With mTASK, we obtain for α-O (at p = 1.5 GPa) a maximum atom-resolved spin moment of 0.850 Bohr magnetons.
Calculations on rhombohedral La5SeP4 (R-3m) with PET-MAD-S 1.6 (machine-learned potential) yield a ΔEf of -1.96 eV per atom.
With HSE06 hybrid DFT, we obtain for monoclinic Pt6Sr2Si (C2/m) (+1.5% [100] uniaxial strain) an average volume per atom of 18.6 Å^3/atom.
With r2SCAN meta-GGA, we obtain for cubic Zn3CuBa (Pm-3m) a density of 6.048 g/cm3, an average nearest-neighbor distance ⟨dNN⟩ of 2.586 angstrom, a cell length a of 4.777 angstrom and a ⟨d⟩ from the Cu site to its 6 NNs of 2.388 angstrom.